Simulation summary

Q: What does DFT-r2SCAN give for HfAuZn11 (C2/m)?
A: The stiffness coefficient c11 is 165 GPa, the stiffness coefficient c12 is 79.4 GPa, the stiffness coefficient c13 is 84.9 GPa, the stiffness coefficient c22 is 178 GPa, the stiffness coefficient c23 is 85.9 GPa and the stiffness coefficient c33 is 176 GPa.

Q: What does DFT-r2SCAN give for Ca4CuIn3 (No. 123)?
A: The stiffness coefficient c11 is 56.4 GPa, the stiffness coefficient c12 is 24.1 GPa, the stiffness coefficient c13 is 34.5 GPa, the stiffness coefficient c33 is 49.5 GPa, the stiffness coefficient c44 is 34.0 GPa and the stiffness coefficient c66 is 34.0 GPa.

Q: What does DFT-r2SCAN give for Ca2Ag3 (No. 64)?
A: The stiffness coefficient c44 is 19.5 GPa, the stiffness coefficient c55 is 33.6 GPa and the stiffness coefficient c66 is 17.8 GPa.

Q: What does DFT-r2SCAN give for Mg2PdAu2 (No. 12) (remark: elastically unstable)?
A: The stiffness coefficient c46 is -36.6 GPa.